- Al3AsSb2 (010) [Imm2], 6.3 Å film: PBEsol ionization potential (IP) 5.10 eV
- SiCO4, (010) film, about 8 Å thick (on the ordered crystal's own axes), with Te for the outermost O: PBE ionization potential (IP) 5.30 eV
- InGa3AsPSb2 [Cm], (010) surface, 10.5 Å film: PBEsol ionization potential (IP) 4.79 eV
- InGaAlAs3 (11-20) [P3m1], 4.2 Å film: PBEsol+D3 ionization potential (IP) 5.40 eV
- WSeTe [R3m], sheet, 2 layers: r2SCAN+D3(BJ) (remark: doubtful) ionization potential (IP) 4.14 eV
- AlGa5Se6, neutral Se-on-Ga antisite (site 3 of 3) in a sheet, 36-atom cell: PBE (remark: doubtful) ionization potential (IP) 5.24 eV
- Pb5S2Se3 (110) [C2/m], 4.1 Å film: LDA ionization potential (IP) 4.63 eV
- BiSb3Te5Se, 2D sheet: HSE06@PBE (remark: doubtful) ionization potential (IP) 5.15 eV
- Bi2Sb2S3Te3 [Cm], 2D sheet, 1 layer: PBE0@PBE (remark: doubtful) ionization potential (IP) 6.59 eV
- WO2 [R3m], 2D sheet, 4 layers: r²SCAN ionization potential (IP) 6.46 eV
- zincblende InSb (110) [F-43m], 11.7 Å film: HSEsol ionization potential (IP) 4.98 eV [expt.: ionisation energy 4.77 eV (single crystal, (110) face, 300 K, p-type, 5e14 cm-3, photoelectric emission)]
- Si3C2Ge (100) [C2], 10.2 Å film: PW91 ionization potential (IP) 4.86 eV
- Cs2ScInF6 (110) [Fm-3m], 6.7 Å film: PBE ionization potential (IP) 5.75 eV
- MgZr2O5 (001) [Cmcm], 10.4 Å film: PBE+rVV10L ionization potential (IP) 5.37 eV
- wurtzite ZnSe (10-10), 6.9 Å film: WC ionization potential (IP) 5.72 eV [expt.: ZnSe (F-43m): ionisation energy 6.82 eV (vacuum-cleaved surface)]
- wurtzite InN (10-10), 12.4 Å film: revPBE+D3(BJ) ionization potential (IP) 4.92 eV